First-principles data

orthorhombic AlLi₅O₄ (space group Ccc2, #37) (element: Li, temperature: 600, vacancies: 2) was studied in PET-MAD corrected by r2SCAN, by classical dynamics, where its activation energy of lithium self-diffusion with 2% vacancies on the lithium sublattice from molecular dynamics with a DFT-corrected interatomic potential equals 0.42 eV.